## Sc2Fe3Si (P63/mmc), (11-20) surface
r2SCAN meta-GGA results
surface energy σ: 2.12 J/m^2

## copper zinc gallium telluride CuZnGaTe<sub>3</sub> (Cm), (112) facet
r2SCAN meta-GGA results
surface energy σ: 0.35 J/m^2